DFT results

hafnon (HfSiO4), nitrogen dopant on an oxygen site neighboring an yttrium dopant on a hafnium site / r2SCAN (remark: N_O–Y_Hf(+4) may not be converged; the host may rearrange around N_O–Y_Hf(+1); the host may rearrange around N_O–Y_Hf(+4)) / (4+/+) defect level above the top of the valence band: 0.32 eV
GaN, indium dopant on a gallium site neighboring a fluorine interstitial defect / r2SCAN (remark: In_Ga–F_i(+1) is lower with its parts further apart; In_Ga–F_i can rearrange into a lower defect; the host may rearrange around In_Ga–F_i(+1)) / (+/−) defect level above the top of the valence band: -0.07 eV
triclinic C6H5K2NaO7 in P-1, chlorine dopant on an oxygen site, site 2i at 0.41 0.09 0.2 / r²SCAN+rVV10 with HSE06 band edges / (+/0) defect level above the top of the valence band: 2.98 eV / donor ionization energy (+/0): 3.26 eV / acceptor ionization energy (0/−): 4.11 eV / (0/−) defect level below the bottom of the conduction band: 2.13 eV
SrCa(CO3)2 in Pmc21, Li on Ca's site / HSE06 (remark: further charges may be stable) / acceptor ionization energy (0/−): 0.75 eV / (0/−) defect level below the bottom of the conduction band: 6.04 eV
double perovskite TaScBa2O6, missing oxygen atom / HSE06 (remark: further charges may be stable) / (2+/+) defect level above the top of the valence band: 3.27 eV / (2+/+) defect level below the bottom of the conduction band: 1.38 eV / (+/0) defect level above the top of the valence band: 4.16 eV / donor ionization energy (+/0): 0.50 eV
Hf3ZrO8 in P1, Hf vacancy, site 1a at 0 0.5 0.44 / r²SCAN with HSE06 band edges / (2−/4−) defect level above the top of the valence band: 1.75 eV / (2−/4−) defect level below the bottom of the conduction band: 4.03 eV
Cu2MgSiSeS3 in Cm, Mg vacancy / r²SCAN with HSE06 band edges / acceptor ionization energy (0/−): 0.11 eV / (0/−) defect level below the bottom of the conduction band: 2.58 eV / (−/2−) defect level above the top of the valence band: 0.52 eV / (−/2−) defect level below the bottom of the conduction band: 2.17 eV
wurtzite BN, antisite boron on the nitrogen sublattice / HSE06 / (−/2−) defect level above the top of the valence band: 3.76 eV / (−/2−) defect level below the bottom of the conduction band: 2.77 eV
molybdenite (MoS2) in P63/mmc, fluorine interstitial defect / r²SCAN+rVV10 with HSE06 band edges (remark: further charges may be stable) / (+/−) defect level above the top of the valence band: 0.17 eV / (+/−) defect level below the bottom of the conduction band: 1.31 eV
α-CaSiN2, sulfur dopant on a nitrogen site, site 8c at 0.15 0.72 0.04 / HSE06 / (+/−) defect level above the top of the valence band: 3.97 eV / (+/−) defect level below the bottom of the conduction band: 0.78 eV
monoclinic Al2La4O9 in P21/c, missing aluminum atom, site 4e at 0.15 0.19 0.62 / r²SCAN with HSE06 band edges / (3+/2+) defect level above the top of the valence band: 0.99 eV / (3+/2+) defect level below the bottom of the conduction band: 4.73 eV / (2+/+) defect level above the top of the valence band: 1.39 eV / (2+/+) defect level below the bottom of the conduction band: 4.32 eV / (+/0) defect level above the top of the valence band: 1.67 eV / donor ionization energy (+/0): 4.05 eV
stibioclaudetite (SbAsO3) in P21/c, V on As's site / HSE06 / (−/2−) defect level above the top of the valence band: 3.72 eV / (−/2−) defect level below the bottom of the conduction band: 0.78 eV / (2−/4−) defect level above the top of the valence band: 3.97 eV / (2−/4−) defect level below the bottom of the conduction band: 0.53 eV